Calculated properties

At the OFR2 level, Zn substituting for Al (next to 2 Al, 4 B and 8 Fe) in Fe4Al3B2 [P4/mmm] (1 in 12) shows a density of electronic states g(E) within roughly 0.4 eV on either side of the Fermi level of 0.609 states/eV per atom.
At the r²SCAN level, a neutral vacancy on the sulfur sublattice (VS) in cubic Ba1 Cu3 S3 [Pm3̄n] (28-atom supercell) shows a density of electronic states g(E) within roughly 0.4 eV on either side of the Fermi level of 0.353 states/eV per atom.
According to r²SCAN+SOC, substitutional zirconium on the tantalum site (ZrTa) (site 1 of 3) in trigonal C2 N3 Nb2 Ta3 [P3m1] (substitution level 1/12) has a density of electronic states g(E) within roughly 0.4 eV on either side of the Fermi level of 0.445 states/eV per atom.
According to HSE12s, a neutral vacancy on the titanium sublattice (VTi) (site 2 of 5) in trigonal Al2 Cu3 Ti5 [P3m1] (40-atom supercell) has a density of electronic states g(E) within roughly 0.4 eV on either side of the Fermi level of 0.545 states/eV per atom.
At the vdW-DF3-opt1 level, tetragonal Al1 Mo2 Ti3 [P4/mmm] shows a density of electronic states g(E) within roughly 0.4 eV on either side of the Fermi level of 1.042 states/eV per atom.
According to DFT-LDA, cubic Co4 Nb1 Zr1 [F4̄3m] has a density of electronic states g(E) within roughly 0.4 eV on either side of the Fermi level of 1.510 states/eV per atom and a largest on-site spin moment of 0.003 μ_B.
At the HSE level, Cu substituting for Ni (next to 8 Ni and 5 Si) in IrNi3Si2 [Pmc21] (1 in 12) shows a density of electronic states g(E) within roughly 0.4 eV on either side of the Fermi level of 0.172 states/eV per atom.
At the r²SCAN+rVV10 level, substitutional tin on the tungsten site (SnW) in D019 WIr₃ (substitution level 1/6) shows a density of electronic states g(E) within roughly 0.4 eV on either side of the Fermi level of 0.457 states/eV per atom.
According to HSE, tetragonal Pd3 Ru1 Sc4 [P4/mmm] has a density of electronic states g(E) within roughly 0.4 eV on either side of the Fermi level of 0.411 states/eV per atom.
At the DFT-LDA level, As substituting for Si (10-fold site) in MoSi2 [Pnma] (1 in 16) shows a density of electronic states g(E) within roughly 0.4 eV on either side of the Fermi level of 0.129 states/eV per atom.
According to r²SCAN-L, monoclinic C1 N1 Sc4 Se2 [P2/m] has a density of electronic states g(E) within roughly 0.4 eV on either side of the Fermi level of 0.294 states/eV per atom.
According to GGA-PBEsol, substitutional mercury on the zinc site (HgZn) in tetragonal Hf1 Y1 Zn2 [P4/mmm] (substitution level 1/16) has a density of electronic states g(E) within roughly 0.4 eV on either side of the Fermi level of 0.718 states/eV per atom.